Computed values

Crystal, Space group, Method, Remark, Magnetic moment [μB/atom]
tetragonal Eu2AlO3N, I4mm, r2SCAN meta-GGA, -, 1.71
orthorhombic Li2YScO4, Pmc2_1, r2SCAN meta-GGA, -, 0.00
tetragonal Na2AlF5, P4/mmm, r2SCAN+rVV10, -, 0.00
NaLaS4, P4/nbm, r2SCANh, -, 0.00
LaAlSiH, I41md, r2SCAN meta-GGA, -, 0.00
monoclinic LuY2O4I, C2/m, HSE06 hybrid DFT, -, 0.00
orthorhombic LiAlSi, Pnma, LAK, -, 0.00
tetragonal GdCu2Si2, I4/mmm, r2SCAN meta-GGA, -, 0.00
orthorhombic Sc7ZrTi, Ama2, r2SCAN meta-GGA, the magnetic order is undecided, 0.30
orthorhombic CaNiRu2B2, Imma, r2SCAN meta-GGA, -, 0.00
K2Fe2F13, P-1, r2SCAN meta-GGA, -, 0.00
orthorhombic chlorine trifluoride (ClF3), Imm2, r2SCAN+rVV10, -, 0.00